## Cu (Fm-3m), silver impurity atom on the (100) facet, stepped (9 -1 1) surface without reconstruction, 11.4 Å terraces, steps parallel to [011], one first-layer Cu at the bottom of the step replaced by Ag every 7.6 Å along the step
PBEsol results
remark: converged only to about 0.04 eV
change in the work function from the clean surface's: 0.01 eV